DFT results

formula  space group  case  theory  remark  result
Sc3AlGaN5  Imm2  -  rSCAN  -  direction-averaged hole mass mh (harmonic mean) 0.431 m_e
Ag4Co3IrTe8  R-3m  -  r²SCAN  -  lattice parameter a 7.727 angstrom; cell parameter along the c axis 23.86 angstrom; calculated density 7.354 g/cm3; mean nearest-neighbour (NN) spacing 2.597 angstrom; d_min(Ag–first shell) 2.665 angstrom; d_max from Ag to its first coordination shell 2.677 angstrom
CBrN  Pmmn  -0.8% (010) biaxial strain  rVV10  -  E_strained − E_unstrained 0.432 meV/atom; average in-plane normal stress (+ tensile, − compressive) -0.418 GPa
YAP (YAlO3)  -  +2% (100) biaxial strain  LMBJ  doubtful  direction-averaged hole mass mh (harmonic mean) 1.232 m_e
La3Rh4Ge4  Immm  -  PET-OMAD-S (machine-learned potential)  -  E_f -0.94 eV atom⁻¹
BaHgAsF  P4/nmm  on the lattice of BaCdAsF  HSE06  -  calculated energy gap 0.28 eV
Y4Ag2ZnGa  R-3m  +1.12% shear strain between [1-100] and [11-20]  r²SCAN  -  mean nearest-neighbour (NN) spacing 3.085 angstrom; d_min(Zn–first shell) 3.106 angstrom; d_max from Zn to its first coordination shell 3.134 angstrom
Zr2PtNi  P21/m  -  r²SCAN  -  calculated density 10.10 g/cm3; mean nearest-neighbour (NN) spacing 2.716 angstrom; lattice parameter a 5.395 angstrom; b-axis length 4.165 angstrom; cell parameter along the c axis 6.727 angstrom; conventional unit-cell parameter β 108.5 degrees